Simulation summary

CoNiGeSi (space group P4mm) by PBE → mean Fermi velocity 3.225 10⁵ m/s
PbSn (space group R-3m), started as CuPt type by PBEsol (remark: doubtful) → mean Fermi velocity 13.26 10⁵ m/s